Formula, Space group, Functional, Remark, Enthalpy of formation [eV atom⁻¹], experiment
RhRu, "Pm3̄m, #221", rVV10, doubtful, 0.48, -
GaBrI₂, "C2/m, #12", DFT (LDA), -, -0.91, -
BaSrLa₂Zn₄Si₄, "C2/m, #12", DFT-r2SCAN, -, -0.60, -
CaFeF6, R-3, DFT-PBEsol, -, -2.67, -
Cd₃HgZn₃Se₇, "R3m, #160", DFT (LDA), -, -0.52, -
MgPt₂Si₂, "C2/m, #12", DFT-PBEsol, -, -0.73, -
tribarium diantimonide, "P3̄m1, #164", DFT-r2SCAN, -, -1.28, Ba3Sb2 (phase not stated): formation enthalpy -1.52 eV/atom
AgAlSeTe, "Cc, #9", DFT-r2SCAN, -, -0.58, -
Ti₂Pt₂Cu₂InAl, "P4̄m2, #115", DFT-PBEsol, -, -0.61, -
Ba₂PtCuSb₂, "P6̄m2, #187", PET-OMAD-S (machine-learned potential), -, -0.79, -
B₂AsP, "Cm, #8", DFT (LDA), -, -0.22, -
RbO₂Cl, "C2/c, #15", DFT-PBEsol, -, -0.75, -
YZn₃Ga₄, "P4/mmm, #123", PET-OMat-S (machine-learned potential), -, -0.23, -
RbNa5H6, P-62m, RPA@r2SCAN, -, -0.23, -
Ga₄PAs₃, "I4̄2m, #121", DFT-PBEsol, -, -0.34, -
SrAgAl6, P4/mmm, r2SCAN+SOC, -, -0.18, -
Ba₂ZrTiO₆, "Fm3̄m, #225", rSCAN, doubtful: it includes the strain energy of another functional's geometry, -3.49, -
GaAlBSb3, C2221, DFT (LDA), -, 0.09, -
RbKMgH₄, "I4mm, #107", DFT-PBEsol, -, -0.28, -
K₄NiP₂S₈, "P1̄, #2", MACE-MPA-0+D3(BJ) (machine-learned potential), -, -0.94, -
ZrTa₃O₆, "R3̄, #148", DFT-PBEsol, -, -2.70, -
In₃Al₂Ga₂SbAs₆, "Cm, #8", SevenNet-l3i5 (machine-learned potential), -, -0.30, -
NaMgSb, "P4/nmm, #129", BEEF-vdW, -, -0.50, -
Ca₂PtRh₃, "R3̄m, #166", DFT-HSE06, -, -0.64, -
Zr₄PdZn, "P4/mmm, #123", DFT-HSE06, -, -0.40, -
Ga₂STe₂, "Imm2, #44", WC, -, -0.39, -
Rb2KIrCl6, I4/m, DFT-HSE06, -, -1.55, -
Mg2GaSi, Amm2, r2SCAN-L, -, -0.10, -
RbLiGeF₆, "P312, #149", r2SCAN+D3(BJ), doubtful: it includes the strain energy of another functional's geometry, -2.99, -
Ga₃AlSbAs₃, "Amm2, #38", DFT-r2SCAN, -, -0.42, -
ScInN₂, "P4̄m2, #115", DFT-r2SCAN, -, -0.99, -
LaRhP, "P6̄m2, #187", RPA@r2SCAN, -, -1.19, -